Q: What does N12 give for Li2RhGa [F-43m] (-2.4% biaxial strain in the (001) plane)?
A: The electronic DOS in a window of about ±0.2 eV centered on the Fermi energy is 0.332 states/eV per atom, the average Fermi velocity is 7.581 10⁵ m/s and the avg. in-plane stress (+ = tension) is -2.034 GPa.

Q: What does WC give for YSc2SnC [P4/mmm] (remark: doubtful: it includes the strain energy of another functional's geometry)?
A: The E_form is -0.81 eV/atom.

Q: What does HSE06+BSE give for SnF4 [I-43m]?
A: The binding energy of the lowest Q = 0 exciton is 1.441 eV, the optical gap (lowest bright exciton) is 4.117 eV and the refractive index at λ = 589 nm from the Bethe–Salpeter equation is 1.598.

Measurements on unstrained Fe3Ge (cubic L1_2 (ε1), Pm-3m) find a saturation moment per atom of 1.65 μB (0 K).
Task: estimate the DFT (LDA) result for L12 Fe3Ge (+1% uniaxial strain along [001]).
Answer: total magnetic moment per atom 1.41 μ_B/atom

Q: What does DFT (r2SCAN) give for La4As2SSe2 [C2/m, monoclinic]?
A: The minimum first-shell coordination distance d_min of S is 2.841 Å and the d_max from S to its first coordination shell is 2.841 Å.

Q: What does N12 give for LiCa2CuO4 [P4/mmm, tetragonal]?
A: The C33 is 213.5 GPa, the C44 is 32.27 GPa, the νH is 0.284, the longitudinal acoustic velocity (polycrystalline average) is 6.891 km s⁻¹, the aggregate shear-wave velocity VS is 3.787 km s⁻¹ and the θD^el is 560.9 K.

Task: estimate the hybrid DFT (HSE06) result for LuCu4Al8 [I4/mmm, tetragonal].
Answer: calculated bandgap 0.00 eV

Q: What does DFT (LDA) give for Pb2Ge3C [Cm, monoclinic] (at 2 GPa)?
A: The electronic DOS in a window of about ±0.2 eV centered on the Fermi energy is 0.130 states/eV per atom.

Q: What does hybrid DFT (HSE06) give for Hf2Ge [I4/mcm] (-0.8% biaxial strain in the (110) plane)?
A: The atomic volume is 19.1 Å^3/atom.

Task: estimate the PBEsol+D3(BJ) result for C6H6Se4 [P21, monoclinic] (at 2 GPa).
Answer: calculated bandgap 0.69 eV

Task: estimate the DFT (r2SCAN) result for CaTiAs2O8 [P-3, trigonal].
Answer: calculated Eg (direct) 2.681 eV

Task: estimate the DFT-PBEsol result for Au2InBi2 [P63/mmc] (at 6 GPa).
Answer: atomic volume 24.1 Å^3/atom

Q: What does DFT (r2SCAN) give for VCo3 [P63/mmc, hexagonal] (-3% biaxial strain in the (10-10) plane)?
A: The calculated bandgap is 0.00 eV.

Task: estimate the WC result for Pb2Zn2SeTe3 [P-4m2, tetragonal] (remark: doubtful: the gap is so narrow that the bands may be crossed or inverted).
Answer: calculated bandgap 0.14 eV

Task: estimate the r2SCAN-L result for Mg2HgZn2Se5 [I-4m2, tetragonal].
Answer: harmonic average of the effective mass of holes over crystal directions 0.415 m_e

Q: What does MACE-MPA-0 (machine-learned potential) give for Nb4TiC4 [I4/m, tetragonal]?
A: The minimum optical phonon frequency ω_min at the Γ point (imaginary modes negative) is 164.6 cm^-1.